Calculated properties

1. CsNbO3 [Amm2, orthorhombic]: AM05 directional harmonic mean hole mass ⟨1/mh*⟩⁻¹ 2.669 m₀
2. FeCoB [Fmmm, orthorhombic]: PBEsol net magnetic moment μ 0.97 μ_B/atom
3. Ge3Si11 [R3m, rhombohedral]: revTPSS mean atomic volume 20.7 A^3/atom
4. tetragonal SrRuO3 [I4/mcm, tetragonal], biaxially strained by -0.8% in the (001) plane: PBE out-of-plane strain normal to (001) 0.639 %
5. PbSnSeTe [P4/mmm, tetragonal], uniaxial strain ∥ [110]: +2%: LDA mean atomic volume 29.7 A^3/atom
6. PdPt2 [P-3m1, trigonal]: PBEsol mean atomic volume 14.8 A^3/atom
7. YAlO3 [Imma, orthorhombic], uniaxial strain ∥ [001]: +0.75%: HSE06@PBE theoretical band gap 6.23 eV
8. NbMo7N8 [P3m1, trigonal], uniaxial strain ∥ [0001]: -1%: LDA density of electronic states g(E) within roughly 0.4 eV on either side of the Fermi level 0.438 states/eV per atom
9. MgCdZnO3 [P3m1, trigonal]: PBE theoretical band gap 0.53 eV
10. Ir4CoCu4Al7 [Cmm2, orthorhombic]: LDA density of electronic states g(E) within roughly 0.4 eV on either side of the Fermi level 0.438 states/eV per atom, spin polarisation near the Fermi level -36.33 %, maximum local spin moment 1.420 Bohr magnetons
11. ThO2 [Fm-3m, cubic]: r2SCAN static dielectric constant 20.6; vs experiment: static permittivity = 18.6 (bulk material)
12. clinopyroxene MgGeO3 [C2/c, monoclinic], uniaxial strain ∥ [001]: +1.5%: PBE d_max from O to its first coordination shell 1.841 Å, mean transverse normal strain -0.341 %